Calculated properties

1. Pd5TlP [P4/mmm], (112) surface: DFT-r2SCAN surface energy 1.25 J/m2
2. Al3Ho2Si2(111) [C2/m]: DFT-r2SCAN surface energy 1.24 J/m2
3. BeMgSe2(101) [I-42d]: r2SCAN+rVV10 surface energy 0.77 J/m2
4. BiPd2Ca2(011) [Immm]: DFT-r2SCAN surface energy 0.92 J/m2
5. TlZr3N(110) [Pm-3m]: DFT-r2SCAN surface energy 1.63 J/m2
6. CuLiF2(01-12) [R-3m]: DFT-r2SCAN surface energy 0.33 J/m2
7. Al3GaN4(011) [Pm]: DFT-r2SCAN surface energy 2.28 J/m2
8. hafnium dioxide(100) [Pca2_1]: DFT-r2SCAN surface energy 1.70 J/m2
9. ScCrO3 [Pnma], (001) surface: DFT-r2SCAN surface energy 1.93 J/m2
10. ZnRh4Si2(100) [P4/mmm]: DFT-r2SCAN surface energy 1.91 J/m2
11. PtNi4Zr(211) [F-43m]: DFT-r2SCAN surface energy 2.43 J/m2
12. UPb2CaO6(001) [P2_1/c]: DFT-r2SCAN surface energy 0.59 J/m2